First-principles data

According to rev-vdW-DF2, Si-terminated tetragonal MoSi2(112) with one Mo atom 1.1 Å below the surface replaced by Ga (Ga shifts off the site during geometry optimization) has a height of Ga above the clean surface's top atoms of 1.18 Å, a displacement of Ga from the lattice site of 2.35 Å, a distance from Ga to the nearest Si of 2.57 Å, a Bader charge of Ga of 0.22 e and a largest displacement of a host atom of 0.46 Å.

According to rev-vdW-DF2, Ga substituting for one Ir atom 2.2 Å beneath the stepped Ir(211) surface has a height of Ga above the clean surface's top atoms of -2.29 Å, a displacement of Ga from the lattice site of 0.04 Å, a distance from Ga to the nearest Ir of 2.60 Å, a Bader charge of Ga of 0.86 e and a largest displacement of a host atom of 0.07 Å.